GLLB-SC gives GaAl2As3 in I-4m2 ((110) biaxial strain, ε_∥ = +2.4%, ε_⊥ = 0) a computed smallest direct gap of 1.794 eV. GGA-PBEsol gives KCa2InBr6 in R3 a computed smallest direct gap of 3.358 eV.